Simulation summary

amorphous SiO2 with 4.1 OH per nm², etch step (*O)2SiCl2 + Cl2(g) → (*O)SiCl3 + *OCl (Cl2 breaking the Si-O back bond; once the site has reacted with 1 HCl), at the Si that starts bonded to O at 1.60, O at 1.61, Cl at 2.03 and Cl at 2.04 Å, whose 1.61 Å bond breaks, 1.45 nm² cell
functional: HSE06-D3(BJ)//r2SCAN+rVV10 with a ωB97M-V cluster correction
remark: not checked against measurements; one patch of a glass that a learned potential made; one site of one small amorphous model; the surface is metastable, as it has a lower form
adsorption energy before reaction (negative if bound): -0.46 eV
reaction energy (from the separated reactants to the product): 1.02 eV